crystal & space group & functional & volume [Å³ per atom] \\
\hline
Re$_{6}$CdGeC$_{2}$ & P4/mmm & PBEsol & 13.6 \\